| formula | space group | case | theory | remark | result |
|---|---|---|---|---|---|
| otherwise clean AlN(11-20) | - | reaction NH2* → NH* + H* (decomposition of an adsorbed fragment; the group's H moves to a surface N atom that is three or more bonds from its site, and its N atom bonds to a surface Al atom that is two bonds from its site) at two bonded surface atoms (Al-NH2 and N-H), simulation cell of area 1.07 nm² | r2SCAN+rVV10 | charges from the smooth valence density | Bader charge on the reacting Al atom in the transition state 2.36 e; Bader charge on the reacting H atom in the transition state 0.50 e |
| gaseous dmap | - | name: 1-dimethylamino-2-propoxyl radical | CCSD(T)//ωB97X-D3(BJ) | not checked against measurements | vertical ionization energy 8.20 eV; adiabatic ionization energy (rearranged cation) 4.68 eV; vertical electron affinity (VEA) 1.66 eV; anion vertical detachment energy 2.16 eV |
| β-trisilicon tetranitride | - | vacancy–Ge complex (VSi–GeSi), charge -1, spin 1/2, about C1 symmetry, nucleus: N with 3 Si at 1.74 to 1.75 Å, 2.6 Å from the atom with the most spin | DD-PBE0 on HSE06 geometries | - | ¹⁴N Fermi contact hyperfine constant 11.3 MHz; nitrogen-14 anisotropic hyperfine parameter (A∥ − a)/2 5.15 MHz; quadrupolar coupling constant C$_Q$ for nitrogen-14 -1.93 MHz; net unpaired spin inside the atomic Voronoi polyhedron 0.090 electrons |
| t-phase Hf$_{0.5}$Zr$_{0.5}$O$_2$ (space group P42/nmc) with 6.25 cation% Ti | - | lattice-matched to the polar phase's (111) plane under +1% biaxial strain, own minimum-energy orientation, cation disorder from a single Hf$_{15}$Zr$_{15}$Ti$_2$O$_{64}$ SQS | r2SCAN+rVV10 | the tetragonal cell is distorted, and is tetragonal only on average | average Born effective charge of Ti 5.22 e; average Born effective charge of Hf 5.30 e; average Born effective charge of Zr 5.40 e; average Born effective charge of O -2.67 e |
| near-interface N DB (backed by 2 Si) in the SiO$_2$/Si$_3$N$_4$ stack | - | z = 6.0 Å into amorphous Si$_3$N$_4$, with z = 0 at interface 2 | DFT-HSE06 | one site in one model; this method missed its lab check | effective correlation energy U for defect charge q = 0 1.19 eV |
| gaseous RhOF | - | name: fluorooxorhodium | CCSD(T)//ωB97X-D3(BJ) | not checked against measurements; spin-contaminated | vertical ionization energy 10.43 eV |
| dissociative ionization of gas-phase CH$_2$Cl by electron impact to give CH$_2$⁺ + Cl + 2e⁻ | - | - | CCSD(T)//ωB97X-D3(BJ) | not checked against measurements | thermochemical threshold at 0 K 14.33 eV |
| Heusler Pd$_2$ZrAl | - | - | r2SCAN (VASP) | not checked against measurements; the lattice has imaginary phonons at 295 K in one or more functionals | A$_{FS}$ (sum of spin-up and spin-down) 27.3 Å⁻²; average Fermi velocity 4.82 ×10⁵ m/s; electronic density of states at the Fermi energy, N(E$_F$) 0.634 states/(eV atom) |
| anatase TiO2 | I41/amd | F on O's site next to interstitial H, charge +2, C1 but nearly Cs symmetry, atom: the defect's H, with 1 O as neighbours | DFT-r2SCAN | the defect's name may not fit its relaxed structure | largest wavenumber from the one-atom partial Hessian (rest of the lattice frozen) 3471 cm⁻¹; Einstein-oscillator wavenumber ν̃_E for one atom vibrating along its second-stiffest axis in an otherwise rigid lattice 901 cm⁻¹; single-atom vibrational frequency in the softest direction with all other atoms frozen 739 cm⁻¹ |
| amorphous In-Zn oxide (In:Zn = 1:1) | - | Zn atom (bonded to 4 O; to 5 O without the defect; 3.51 Å from the defect) at an O vacancy holding two H (charge +2; as one H on metal and a hydroxyl; the missing O was bonded to 4 In; nearest metals In at 1.9 Å, In at 2.2 Å, In at 2.3 Å, In at 2.3 Å and Zn at 3.5 Å) | HSE06 on r2SCAN geometries | such values missed their lab check; a learned potential made the glass | C_Q(⁶⁷Zn) 19.3 MHz |
| aqueous Si(NH2)2(OH)-NHSiH3 | - | before any attack on the bond shown by the dash | ωB97M-V/SMD//B3LYP-D4 | - | Wiberg bond index of the Si–N bond to the leaving group 0.75; IAO charge on the central Si atom 1.80 e; partial charge on the leaving nitrogen from intrinsic atomic orbital analysis -1.21 e; HOMO level -9.376 eV; LUMO eigenvalue (state may have diffuse character) 0.776 eV |
| gas-phase reaction PtCl4 → PtCl3 + Cl | - | - | a collision-limit estimate on PBE0-D3(BJ) | not checked against measurements; the functionals disagree widely | upper limit of log10 k∞ (k∞ in s⁻¹) at 200 °C -3.8; upper limit of log10 k∞ (k∞ in s⁻¹) at 300 °C -0.1; upper limit of log10 k∞ (k∞ in s⁻¹) at 400 °C 2.4 |
| N$_2$ adsorbed on the W (110) facet | - | - | r2SCAN+rVV10//rev-vdW-DF2 | the same calculation in rev-vdW-DF2 missed its lab check on binding energies | harmonic free energy of adsorption at 10 Pa and 200 °C -0.87 eV; harmonic free energy of adsorption at 10 Pa and 300 °C -0.63 eV; harmonic free energy of adsorption at 10 Pa and 400 °C -0.39 eV |
| TaC (tantalum(IV) carbide) | Fm$\bar{3}$m | O randomly substituted for C, C-site fraction 24%, overall site fraction 12.0/100 | r2SCAN on PBEsol geometries | - | approx. Ta share of PDOS(E$_F$) 88 %; approx. C share of PDOS(E$_F$) 8 %; approx. O share of PDOS(E$_F$) 4 % |
| a-GaZnO (Ga:Zn = 5:1) | - | O atom (bonded to 3 Ga; 3.75 Å from the defect) at an O vacancy (charge +2; the missing O was bonded to 2 Ga and 1 Zn; nearest metals Ga at 2.0 Å, Zn at 2.4 Å, Ga at 2.9 Å, Ga at 3.0 Å and Ga at 3.1 Å) | HSE06 on r2SCAN geometries | such values missed their lab check; a learned potential made the glass; includes a lasting rearrangement of the glass | C_Q(¹⁷O) 6.09 MHz |
| pristine Ru(0001) | - | tetrakis(dimethylamido)titanium adsorbed on a full inhibitor layer of acetic acid (bound by AcOH → C2H3O2* + ½ H2; 7.6 per nm²), less one molecule per cell,, supercell area of 1.57 nm² | transition-state theory on optB88-vdW//r2SCAN+rVV10 | not checked against measurements; with estimated vibrations | log10 of the molecular desorption rate constant in s⁻¹ at 150 °C 11.2; log10 of the molecular desorption rate constant in s⁻¹ at 250 °C 12.7 |